{"formula": "monoclinic Y₆GeSi₂S₃", "sg": "C2/m", "xc": "DFT-r2SCAN", "mean Bader basin volume V_Bader of Y [Å^3]": 15.8, "mean Bader basin volume V_Bader of Ge [Å^3]": 33.2, "mean Bader basin volume V_Bader of Si [Å^3]": 33.1, "mean Bader basin volume V_Bader of S [Å^3]": 29.1}
{"formula": "monoclinic Li₄CuMn₃(PO₄)₄", "sg": "Pm", "xc": "r²SCAN+U", "spontaneous magnetization [T]": 0.16}
{"formula": "LaIr2GaP", "sg": "P4/nmm", "xc": "DFT-r2SCAN", "mean Bader basin volume V_Bader of La [Å^3]": 19.1, "mean Bader basin volume V_Bader of Ir [Å^3]": 20.5, "mean Bader basin volume V_Bader of Ga [Å^3]": 13.9, "mean Bader basin volume V_Bader of P [Å^3]": 14.2}
{"formula": "monoclinic WFe₂Ni₂", "sg": "C2/m", "xc": "DFT-r2SCAN", "bare Drude plasma energy [eV]": 3.19, "minimum principal-axis bare plasma energy ħω_p,min [eV]": 2.72, "lowest plasmon frequency [eV]": 14.95, "opaque-surface solar absorptance α_sol [%]": 38, "visible transmittance T_vis at a film thickness of 10 nm [%]": 15, "width of the hyperbolic region [eV]": 0.00}
{"formula": "trigonal MgMnTeO₆", "sg": "P-31c", "xc": "r²SCAN+U shifted to the HSE06 gap", "direct-transition absorption onset at α = 1 × 10⁴ cm⁻¹ [eV]": 4.21, "calculated absorption onset relative to the band gap [eV]": 0.22, "direct-transition absorption onset at α = 10 × 10⁴ cm⁻¹ [eV]": 4.34, "direct absorption coefficient at 589 nm [per μm]": 0.00, "ideal solar cell efficiency for a 0.5 μm thick absorber with direct absorption only [%]": 0.0}
{"formula": "orthorhombic Sc₆NiIr₅", "sg": "Cmmm", "xc": "DFT-r2SCAN", "Ni-projected spin moment magnitude from a calculation with spin-orbit coupling [μB]": 0.32}
{"formula": "rhombohedral RbTl₂V₃F₁₂", "sg": "R-3m", "xc": "r²SCAN+U", "spontaneous magnetization [T]": 0.24}
{"formula": "K3LaAc2S6", "sg": "C2/m", "xc": "r²SCAN+rVV10", "ΔE_f [eV atom⁻¹]": -2.19}
{"formula": "orthorhombic CuMoO₄ (copper(II) molybdate)", "sg": "Cmcm", "xc": "r²SCAN+U", "net spin moment [μ_B/atom]": 0.00}
{"formula": "hexagonal UCoAl₄", "sg": "P-62m", "xc": "DFT-r2SCAN", "D(E_F) with spin-orbit interaction [per eV per atom]": 0.45}
{"formula": "trigonal LaAlTeO₆", "sg": "P-31c", "xc": "DFT-r2SCAN", "VB1–VB2 splitting [eV]": 0.00}
{"formula": "tetragonal Sc₃MgPd₂", "sg": "P4/mmm", "xc": "DFT-r2SCAN", "ΔE_f [eV atom⁻¹]": -0.61}
{"formula": "orthorhombic PdPtCuGa", "sg": "Pmmm", "xc": "DFT-r2SCAN", "reflectance at 450 nm [%]": 55, "reflectance at 550 nm [%]": 60, "reflectance at 633 nm [%]": 62, "reflectance at 650 nm [%]": 63}
{"formula": "monoclinic Na₄CuTeO₆", "sg": "C2/c", "xc": "r²SCAN+U", "magnetic moment at the Cu site [μB]": 0.66}
{"formula": "trigonal Tl₃Mn₂GeCl₉", "sg": "P-3m1", "xc": "r²SCAN+U+rVV10", "energy above hull (E_hull) [meV atom⁻¹]": 40, "crystallographic density D_x [g/cm³]": 4.79, "formation energy per atom including spin-orbit coupling [eV atom⁻¹]": -1.251}
{"formula": "orthorhombic Ba₃Sn₂O₇", "sg": "Cmmm", "xc": "r²SCAN+rVV10", "effective mass of electrons [m₀]": 0.34}